First-principles data

With HSE06, we obtain for TaPt (Pmma) a density of states within about 0.2 eV of the Fermi energy of 0.617 states/eV per atom and a Fermi velocity averaged over the Fermi surface of 4.500 10⁵ m/s.
Calculations on CuScO$_3$ (R-3c, rhombohedral) with r²SCAN yield a density of states within about 0.2 eV of the Fermi energy of 0.240 states/eV per atom.
With SCAN+rVV10, we obtain for Tl2BiO5 (C2/c) (remark: doubtful: it includes the strain energy of another functional's geometry) an E$_f$ of -0.82 eV/atom.
With PET-OMat-S (machine-learned potential), we obtain for MoNa$_2$OCl$_5$ (I4mm, tetragonal) a mean atomic volume of 30.2 Å³/atom.
Calculations on Pb$_2$Ir$_3$Co$_3$Ca$_4$ (R-3m, rhombohedral) ((0001) biaxial strain, ε = +1%) with PBEsol yield a net magnetic moment μ of 0.27 μ_B/atom.
With SevenNet-0 (machine-learned potential), we obtain for Co$_2$RhInC (P4/mmm, tetragonal) a mean atomic volume of 12.2 Å³/atom.
With HSE06, we obtain for IrSn8 (P-62m) an E$_f$ of 0.00 eV/atom.
Calculations on Zn$_3$HgBeSe$_5$ (C222, orthorhombic) (C2-ordered, unlike-pair fraction 40%) with r²SCAN yield a conduction-band effective mass of 0.13 m_e.
With HSE06, we obtain for Ni$_2$BaSi (Pmmn, orthorhombic) (remark: doubtful: it includes the strain energy of another functional's geometry) an E$_f$ of -0.48 eV/atom.
With PBEsol, we obtain for PtNiRu$_2$Si$_2$ (P4/mmm, tetragonal) an incompressibility of 246 GPa.
With r²SCAN, we obtain for Y7In2Se3 (C2/m) (-1.5% biaxial strain in the (001) plane) a mean atomic volume of 26.8 Å³/atom.
Calculations on delta-Al3Ni2 (P-3m1) (+2.25% shear strain between [1-100] and [0001]) with WC yield a density of states within about 0.2 eV of the Fermi energy of 0.261 states/eV per atom.